Simulation summary

When arsenic(V) fluoride (P6_3/mmc) is calculated with r2SCAN+rVV10, the heat of formation is -2.25 eV atom⁻¹.